Calculated properties

(001)-oriented BaRh4Sn6 surface (space group I-42m), thickness t = 4.8 Å / HSE06 hybrid DFT / average DOS within approximately ±0.2 eV of the Fermi level: 0.447 states/eV per atom
Pd4Si, (101) surface slab, ca. 9 Å thick, outermost palladium exchanged for gold / r2SCAN meta-GGA / average DOS within approximately ±0.2 eV of the Fermi level: 0.357 states/eV per atom
(11-20)-oriented PdNi3 surface (space group R-3m), thickness t = 7.7 Å / r2SCAN meta-GGA / average DOS within approximately ±0.2 eV of the Fermi level: 0.988 states/eV per atom / spin polarization near the Fermi level: -73.74 % / largest on-site spin moment: 0.952 Bohr magnetons
Nb4GaC2P (space group P-6m2) / DFT (PBEsol) / average DOS within approximately ±0.2 eV of the Fermi level: 0.373 states/eV per atom / modulus of rigidity (Hill average): 123.7 GPa / Young's modulus E in the Hill approximation: 309.7 GPa / second-order elastic constant C11: 348.9 GPa / second-order elastic constant C12: 100.2 GPa / second-order elastic constant C13: 167.5 GPa
(110)-oriented MnCoPtAl surface (space group F-43m), thickness t = 4.2 Å / LDA (VWN) / average DOS within approximately ±0.2 eV of the Fermi level: 0.809 states/eV per atom / largest on-site spin moment: 3.602 Bohr magnetons
SrAl, (11-20) surface slab, ca. 9 Å thick, outermost aluminum exchanged for indium / optB88-vdW / average DOS within approximately ±0.2 eV of the Fermi level: 1.016 states/eV per atom
(110)-oriented NiAu2Zn surface (space group P4mm), thickness t = 8.1 Å / HSE06 hybrid DFT / average DOS within approximately ±0.2 eV of the Fermi level: 0.305 states/eV per atom
(100)-oriented Ir2NiO6 surface (space group P42/mnm), thickness t = 6.6 Å / DFT (PBEsol) / average DOS within approximately ±0.2 eV of the Fermi level: 0.687 states/eV per atom / spin polarization near the Fermi level: -18.38 % / largest on-site spin moment: 0.658 Bohr magnetons
ZrGa2Al3, (001) surface slab, thickness ≈ 12 Å, indices referred to the ordered cell / DFT (PBEsol) / average DOS within approximately ±0.2 eV of the Fermi level: 0.350 states/eV per atom
ScAuAg, (110) surface slab, ca. 7 Å thick / DFT (PBEsol) / average DOS within approximately ±0.2 eV of the Fermi level: 0.694 states/eV per atom
V2CAs2 (space group R-3m), two-dimensional structure, thickness of 2 layers / r²SCAN+D3(BJ) / average DOS within approximately ±0.2 eV of the Fermi level: 0.647 states/eV per atom
MoPt6Ni5, (001) surface slab, ~11 Å slab cut parallel to {110} of the tetragonal parent structure, with Pd occupying the outermost Ni sites / HSE06 hybrid DFT / average DOS within approximately ±0.2 eV of the Fermi level: 0.350 states/eV per atom / spin polarization near the Fermi level: -3.77 % / largest on-site spin moment: 1.370 Bohr magnetons